Calculated properties

Calculations on hexagonal ordered W0.5Mo0.5Co3 (space group P-6m2, no. 187) (at 2.5 GPa) with DFT (PBE) yield a net spin moment of 0.20 Bohr magnetons per atom.

With DFT (PBEsol), we obtain for IrPtSi2 (space group Pmn21) (-1.5% uniaxial strain along [010]) a longest Pt–neighbour distance in the first coordination sphere of 2.994 Å and an average strain perpendicular to the loading direction of 0.404 %.